Calculated properties

t-ZrO₂ (101) slab in vacuum (P42/nmc, 6 cation layers), planes indexed in a 3.6 Å × 3.6 Å × 5.2 Å cell, no surface passivation, 2 substitutional Sm (Zr site, top cation layer) and 1 vacant O site per 45 Å² cell by r²SCAN+rVV10 (remark: this method missed its lab check; the doped film is only metastable with the dopants in the middle) → dopant segregation energy referenced to the mid-film site, negative when segregation is favored -0.650 eV per Sm
(0001)-oriented wurtzite-phase ZnO, surface-hydroxylated to 5.6 bridging OH groups/nm², N atom (in C2H7InNO; bonded to 2 C and In, and to Zn of the surface) of the adsorbed product of the step O-In(NMe2)2* + H2O → O-In(NMe2)(OH)* + HNMe2 (earlier: In(NMe2)3 monomer binds at O-H and loses NMe2 as HNMe2), θ = 0.92 nm⁻² by r²SCAN on r²SCAN+rVV10 geometries (remark: the slab has an unscreened polarization field; the product may have lower forms) → Bader effective charge of nitrogen in the ground state -1.21 e, Q_Bader of N (final state, incl. core-hole charge) -1.18 e, extra electrons in the adsorbate's Bader volumes with the core hole relative to the ground state (overestimate of charge transfer) 0.30
parallel bilayer of H-WTe2 on SnS2 in AbC AbA stacking, stacking sequence read from the bottom up, capital letters denote anions, lattice-matched by strain by optB86b-vdW (remark: not checked against measurements; rough, as the gap is nearly or fully closed) → electrostatic potential difference (vacuum above minus vacuum below) 320.6 mV, interlayer shear mode (SM) frequency for rigid layers 16.9 cm⁻¹, interlayer breathing frequency ωLB in the rigid-layer model 26.9 cm⁻¹
hafnium zirconate (HfZrO₄) (Pc, no. 7), carbon–silicon defect pair (C_O–Si_Hf), polar ortho. phase, Hf and Zr (001) planes stacked alternately, O site of coordination number 4, net charge +2, C1 defect symmetry by DFT-r2SCAN → mean C–O distance (defect C to 2 O neighbours) 1.471 angstrom, mean Si–O distance (defect Si to 2 O neighbours) 1.719 angstrom, net spin magnetic moment 0 μB